Crystal & System & Functional & Remark & C 1s BE (vs. E$_{vac}$ of the adsorbate-free surface, one-point calibration to experiment) [eV] \\
\hline
α-cristobalite SiO$_{2}$(101) with 4.9 Q³ silanols/nm² & C atom (in C6H17N3Zr; bonded to 3 H and N; one of 5 alike) of the adsorbed product of the step O-Zr(NMe2)3* + O → O-Zr(NMe2)2(NMeCH2)* + OH (earlier: Zr(NMe2)4 binds at O-H and loses NMe2 as HNMe2), coverage = 0.61/nm2 & r²SCAN ΔSCF on r²SCAN+rVV10 geometries & its lab check passed, but had no case like this; the product may have lower forms & 290.72 \\